Q: What does DD-PBE0 on HSE06 geometries give for the titanium-hydrogen pair (Ti_Hf–H_i) in o-HfO2 (Pca21, No. 29) (charge -3, spin 1, about C1 symmetry, nucleus: Ti with 7 O at 2.18 to 2.41 Å, part of the defect and with the most spin) (remark: transition-metal guests' couplings missed their lab check; much of the isotropic part may be the PAW potential's error; the electron may be partly the host's own; the orbital term is left out, and may be large)?
A: The isotropic ⁴⁷Ti hyperfine coupling a is 40.4 MHz.

Task: estimate the r2SCAN result for platinum in an interstitial position (Pt_i) in alpha-Al2O3 (minimum-energy geometry along the jump path) (remark: depends on the cell's size; a rival form or path lies close; not checked against measurements).
Answer: relaxation volume (charge 0) 25.3 Å³

Q: What does r2SCAN + T-matrix and Boltzmann transport give for nickel in an interstitial position (Ni_i) in wurtzite AlN (P63mc, No. 186) (net charge +1, 1 unpaired e⁻, 1E20 defects/cc, free-carrier scattering omitted) (remark: this method missed its lab check on dopants that give free carriers; the defect's scattering is probably a little low; leaves out scattering by the defect's spin or reorientation)?
A: The mean phonon-defect scattering rate (2 THz) is 4.6 ns⁻¹, the mean phonon-defect scattering rate (3 THz) is 190 ns⁻¹, the mean phonon-defect scattering rate (4 THz) is 240 ns⁻¹, the mean phonon-defect scattering rate (6 THz) is 110 ns⁻¹, the mean phonon-defect scattering rate (8 THz) is 120 ns⁻¹ and the mean phonon-defect scattering rate (12 THz) is 90 ns⁻¹.

Task: estimate the binary-encounter-Bethe (BEB) theory on G0W0 levels//ωB97X-D3(BJ) result for gaseous HfMe2 (name: dimethylhafnium) (remark: not checked against measurements; the spin-orbit correction may lower a closed shell slightly too much).
Answer: total electron-impact ionization cross section at 50 eV 13.2 Å², total electron-impact ionization cross section at 70 eV 13.3 Å², total electron-impact ionization cross section at 100 eV 12.4 Å², total electron-impact ionization cross section at 200 eV 9.34 Å², total electron-impact ionization cross section at 500 eV 5.30 Å² and total electron-impact ionization cross section at 1000 eV 3.17 Å²

Q: What does r2SCAN ΔSCF on r2SCAN+rVV10 geometries give for a C atom (in a molecule with no bond to the surface; bonded to 2 H, O and C) of intact adsorbed BuOH on β-Si3N4 (0001) with surface densities of 6.0 nm⁻² for NH2 and 6.0 nm⁻² for NH (surface coverage 0.67 nm⁻²) (remark: its lab check passed, but had no case like this)?
A: The core-level C 1s binding energy (from the vacuum level of the adsorbate-free surface, calibrated to one measured line) is 290.49 eV.

Task: estimate the r2SCAN+rVV10 result for the reaction Ga-O-H* + AlMe3 → Ga-O-AlMe2* + CH4 (next cycle's ligand exchange; following O-H* + GaMe3 → O-GaMe2* + CH4 and then O-GaMe2* + H2O → O-GaMe(OH)* + CH4 and then O-GaMe(OH)* + H2O → O-Ga(OH)2* + CH4; the grafted Ga is bonded to one O and one OH of the surface) on OH-terminated α-cristobalite SiO2(101) with 4.9 OH nm⁻² as single silanols (lateral cell size 1.63 nm²) (remark: not checked against measurements; the starting surface has a lower form).
Answer: adsorption energy before reaction (negative if bound) -1.50 eV, reaction energy (from the separated reactants to the separated products) -2.12 eV, reaction energy (from the separated reactants to the separated products, at the best site found) -2.31 eV, reaction energy (from the separated reactants to the adsorbed products, before desorption) -2.21 eV and desorption energy of the gaseous product 0.10 eV

Task: estimate the transition-state theory on r2SCAN+rVV10 result for the reaction Si-O + NH3 → Si-NH2 + H-O of one molecule with one Si-O bond in amorphous phase of ZrSiO4 (one typical bond, r = 1.64 Å, θ(Si–O–Si) = 120°, nearest neighbors of attacked Si: 4 O, of leaving O: 2 Si) (remark: not checked against measurements; a learned potential made the glass; other bonds change too; the search is unsure in glasses with a metal; the highest of 2 saddles; no tunnelling or back reaction).
Answer: log10 of the rate per bond in s⁻¹ (in equilibrium with the gas at 1 bar, 400 °C) -10.5 and log10 of the rate per bond in s⁻¹ (in equilibrium with the gas at 1 bar, 900 °C) -3.9

Task: estimate the r2SCAN result for an O atom (bonded to 3 In and 1 Ga; 3.21 Å from the defect) at an O vacancy (charge 0; the missing O was bonded to 4 In; nearest metals In at 1.8 Å, In at 2.1 Å, In at 2.4 Å, In at 2.6 Å and In at 3.8 Å) in In-Ga-Zn oxide (amorphous, 3:1:1 metal atomic ratio) (remark: such values missed their lab check; a learned potential made the glass; the sign means little, as η is near 1).
Answer: quadrupole coupling C_Q of ¹⁷O -1.66 MHz and field-gradient asymmetry η 0.99

Q: What does r2SCAN+rVV10 give for the band of the antisymmetric deformation of CH3 bonded to N (mixed with the antisymmetric deformation of CH3 bonded to C; 6 modes per cell) at the reacting site after the step N-H* + Hf(NEtMe)4 → N-Hf(NEtMe)3* + HNEtMe on Si(100)-(2×1) surface made up of H–Si–Si–NH2 dimers with all NH2 groups on one side of the row (A_cell = 1.2 nm²) (remark: not checked against measurements; the product may have lower forms)?
A: The infrared intensity (per cell, field normal to the surface) is 5.6 km/mol.

Q: What does rev-vdW-DF2 give for the band of the C-H stretch of CH bonded to two C and Mo (the lower in wavenumber of 2 such; one mode per cell) at the reacting site after the step aniline → NHPh* + H* (aniline dissociates at a bond to H) on bare Mo(110) surface (A_cell = 1.1 nm²) (remark: such values missed their lab check in r2SCAN+rVV10; the product may have lower forms)?
A: The harmonic wavenumber is 2951 cm-1.

Q: What does rev-vdW-DF2 with HSE06 band edges give for cobalt substituting for zirconium (Co_Zr) in tetragonal ZrO2 (chemical potentials referenced to the elemental phases) (remark: not checked against measurements)?
A: The formation energy with Fermi level in mid gap is 8.47 eV and the most stable charge with Fermi level in mid gap is -2 e.

Task: estimate the ωB97X-D3(BJ) result for the gas-phase abstraction Ru(MeCp)2 + CH3 → Ru(cyclo[C(CH2)CHCHCHCH])(MeCp) + CH4.
Answer: Hirshfeld charge on the Ru in the first product 0.30 e, C-H distance (new bond in the second product) 1.10 Å, C-H Mayer bond order (new bond in the second product) 1.00 and Hirshfeld charge on the C in the second product -0.17 e